magnesium fluoride (MgF₂) (space group P4₂/mnm, #136) (rutile structure, uniaxial tensile stress along [100]) was studied in r2SCAN meta-GGA, where its elastic strain energy per atom under a tensile strain of 30% equals 199.1 meV atom⁻¹ and its elastic strain energy per atom under a tensile strain of 32.5% equals 222.3 meV atom⁻¹.
Within HSE06 ΔSCF on r2SCAN geometries, a Ga atom (with a share of the trapped electrons; neighbours O at 1.86, 1.94 and 1.95 Å; nearest metal Ga at 2.53 Å; 1.42 Å from the defect) at an O vacancy with one H 2.6 Å away (charge -1; as H on metal; the missing O was bonded to 3 Ga; the metals nearest to the vacant site are Ga at 1.4 Å, Ga at 1.6 Å, Ga at 2.2 Å, Ga at 3.4 Å and Zn at 3.4 Å) in amorphous Ga-Zn mixed oxide with a molar Ga-to-Zn ratio of 2:1 (remark: not checked against measurements; a learned potential made the glass; metals trap two of the electrons; without the cell's charged background, about 0.2 eV higher per unit of positive charge) is found to have a ΔBE(Ga 2p) relative to the Ga mean in the defect-free film of -0.53 eV.
GaAs (F-43m) with Ca on 6.25% of the Ga sites (1.4×10²¹ cm⁻³) (periodic array of neutral dopants, at the undoped r2SCAN lattice, no spin-orbit coupling) was studied in LAK on r2SCAN geometries (remark: not checked against measurements), where its free holes per dopant equals 1.
The reaction O-Zr(MeCp)2(OMe)* + NH3 → O-Zr(MeCp)2(NH2)* + MeOH (co-reactant's ligand exchange; following O-H* + Zr(MeCp)2Me(OMe) → O-Zr(MeCp)2(OMe)* + CH4; the grafted Zr is bonded to one O of the surface) on α-cristobalite SiO₂(101) surface with 4.9 single silanol groups/nm² (1.63 nm² supercell) was studied in transition-state theory on HSE06-D3(BJ)//r2SCAN+rVV10 with a ωB97M-V cluster correction (remark: r2SCAN+rVV10 missed its lab check on barriers; the products lie above the transition state), where its log_10 r for barrier crossing from the gas phase (r in s⁻¹ per unoccupied site, p = 1 Torr, T = 100 °C) equals 0.0, its log_10 r for barrier crossing from the gas phase (r in s⁻¹ per unoccupied site, p = 1 Torr, T = 200 °C) equals 0.5, its log_10 r for barrier crossing from the gas phase (r in s⁻¹ per unoccupied site, p = 1 Torr, T = 300 °C) equals 0.8, its log_10 r for barrier crossing from the gas phase (r in s⁻¹ per unoccupied site, p = 1 Torr, T = 400 °C) equals 1.0, its base-10 logarithm of the forward reaction rate constant (s⁻¹) from the adsorbed complex at 100 °C equals 5.2 and its base-10 logarithm of the forward reaction rate constant (s⁻¹) from the adsorbed complex at 200 °C equals 6.7.
The band of the symmetric C-H stretch of CH3 bonded to Si (3 modes per cell) at the reacting site after the step SiMe3(NMe2) → SiMe3* + NMe2* on clean Ge(100)-p(2×2) with buckled dimers (cell area 1.3 nm²) was studied in r2SCAN+rVV10 (remark: not checked against measurements; the product may have lower forms), where its infrared band strength per cell for out-of-plane polarisation equals 4.2 km/mol.
Within RPBE//r2SCAN+rVV10, the etch step (*Si)SiI3 + I2(g) → *SiI + SiI4(g) (I2 breaking the last Si-Si back bond; once the site has reacted with 2 HI) on H-terminated Si(111) (one H per surface Si atom) (1.15 nm² surface cell) (remark: not checked against measurements) is found to have a reactant adsorption energy (negative if bound) of 0.04 eV.
Ni(CH₂CHCH) adsorbed on (110)-oriented, Al/Ni-terminated NiAl after prior adsorption of 6.4 Al(CH₃) per nm² (surface cell area 0.94 nm²) was studied in rev-vdW-DF2 (remark: the layer rearranges into a higher form than its reference, and a lower one may exist; an adsorbed state may be short-lived), where its q_ads (Bader) equals -2.51 e and its work-function difference between the surface with and without the adsorbate equals 0.14 eV.
Within DD-PBE0 on HSE06 geometries, Rh_Hf in ordered Hf₀.₅Zr₀.₅O₂ (space group Pc, #7) (polar orthorhombic phase, Hf and Zr in alternate (001) planes, charge +1, spin 1, about C1 symmetry, nucleus: O with 1 Rh at 1.96 Å and 2 Zr at 2.06 to 2.21 Å, 1.96 Å from the atom with the most spin) is found to have an isotropic part of the ¹⁷O hyperfine tensor of -6.12 MHz, a uniaxial hyperfine constant b of the oxygen-17 nucleus (A∥ = a + 2b) of -4.92 MHz, a nuclear quadrupole coupling constant of ¹⁷O of -7.41 MHz and an atomic spin population (Voronoi partitioning) of 0.043 electrons.